DFT results

## Ba1 Ga1 O1 Sr2 (P4/mmm)
r2SCAN+rVV10 results
states at the Fermi level: 0.41 per eV per atom

## Eu1 Po1 (Fm$\bar{3}$m)
r2SCAN+rVV10 results
interband ε2 (0.5 eV): 6.7
interband ε2 (0.75 eV): 4.7
interband ε2 (1 eV): 3.9
interband ε2 (1.25 eV): 3.8
interband ε2 (1.5 eV): 2.8
interband ε2 (2 eV): 1.8